Simulation summary

Compound & Case & Theory & Remark & Result \\
\hline
Cl at the Σ5 (310)[001] symmetric tilt grain boundary in fcc Cu & one solute atom per 0.81 nm² & r2SCAN meta-GGA & not checked against measurements & E(solute at its as-cleaved free-surface site) − E(solute on a substitutional site in bulk Cu) -3.91 eV \\
silver at the coincidence-lattice interface of copper (111) with the nitrogen-terminated (0001) face of WC-type TaN & one solute atom per 0.66 nm², matched at 4:3 surface cells, rotated by 30°, TaN strained by -0.6% and -0.6% & r2SCAN meta-GGA & not checked against measurements; an idealized interface, with no sites tried inside the TaN; the fracture surfaces are metastable; the host has moments that may be an artifact & ΔE_seg^s, bulk Cu substitutional site → Cu fracture surface (negative if segregation is favored) -0.58 eV \\
Hf at the coincidence interface of Cu(111) with N-terminated TiN(111) & one solute atom per 0.66 nm², matched at 4:3 surface cells, rotated by 30°, TiN strained by -2.4% and -2.4% & r2SCAN meta-GGA & not checked against measurements; an idealized interface, with no sites tried inside the TiN; the two sides sheared, so it depends on the coverage & ΔE_seg^s, bulk Cu substitutional site → TiN fracture surface (negative if segregation is favored) -4.16 eV \\